Crystal	Space group	System	Functional	Remark	Result
strontium calcium oxide (SrCa5O6)	C2/m	Li replacing Ca, 4h site at (0, 0.17, 0.5)	r²SCAN with HSE06 band edges	further charges may be stable	number of singly occupied orbitals in the 0 charge state 1; number of singly occupied orbitals in the -1 charge state 0.00
dolomite-type BaTi(BO3)2	R-3	interstitial H	r²SCAN with HSE06 band edges	The perfect crystal gains by a distortion that a defect or a carrier set off in another calculation, so it is probably unstable at 0 K, and these numbers are for the undistorted form	number of singly occupied orbitals in the +1 charge state 0.00; number of singly occupied orbitals in the 0 charge state 1; number of singly occupied orbitals in the -1 charge state 0.00
tetragonal AISe	-	antisite Se on the In sublattice	r²SCAN+rVV10 with HSE06 band edges	-	number of singly occupied orbitals in the +1 charge state 0.00; number of singly occupied orbitals in the 0 charge state 1; number of singly occupied orbitals in the -1 charge state 0.00
calcium metavanadate	C2/m	La replacing Ca	r²SCAN with HSE06 band edges	-	number of singly occupied orbitals in the +1 charge state 0.00; number of singly occupied orbitals in the 0 charge state 1
MgSiAsP	Cc	O on P's site	r²SCAN with HSE06 band edges	-	number of singly occupied orbitals in the +1 charge state 0.00; number of singly occupied orbitals in the 0 charge state 1; number of singly occupied orbitals in the -1 charge state 0.00
K2Au2SnS4	P-1	N on S's site, site 2i at 0.28 0.41 0.78	r²SCAN+rVV10 with HSE06 band edges	-	number of singly occupied orbitals in the +1 charge state 0.00; number of singly occupied orbitals in the 0 charge state 1; number of singly occupied orbitals in the -1 charge state 0.00
CuHgSeBr	Pmma	interstitial Br	r²SCAN+rVV10 with HSE06 band edges	-	number of singly occupied orbitals in the +1 charge state 0.00; number of singly occupied orbitals in the 0 charge state 1; number of singly occupied orbitals in the -1 charge state 0.00
Sr6YRh(BO3)6	R-3	N replacing O, 18f site at (0.04, 0.16, 0.39)	r²SCAN with HSE06 band edges	-	number of singly occupied orbitals in the +1 charge state 0.00; number of singly occupied orbitals in the 0 charge state 1; number of singly occupied orbitals in the -1 charge state 0.00